Computed values

an extra Ba atom in organosilicate glass (SiCOH), CH2 bridge fraction 25% (Fermi level at mid-gap) was studied in DFT-r2SCAN (remark: not checked against measurements; the glass is a bond-switching model), where its most stable charge state equals 2 e.
Within PBEsol on r²SCAN geometries, an isolated Zn atom dissolved in a-SiOₓ of composition x = 1.5 (Fermi level at mid-gap) (remark: not checked against measurements; the glass is a bond-switching model; no lower charge was tried) is found to have a most stable charge state of 0.00 e.
an added Zn atom in a-TiO2 (Fermi level at mid-gap) was studied in PBEsol on r²SCAN geometries (remark: not checked against measurements; a learned potential made the glass), where its most stable charge state equals 2 e.
an added Sn atom in a-Al2O3 (Fermi level at mid-gap) was studied in HSE06 on r²SCAN geometries (remark: not checked against measurements; a learned potential made the glass), where its most stable charge state equals 2 e.